DFT results

According to rev-vdW-DF2, adsorbed H2 on Rh(111) has a shortest bond from adsorbate H to surface Rh of 1.67 Å and a H-H bond length within the adsorbate of 0.95 Å.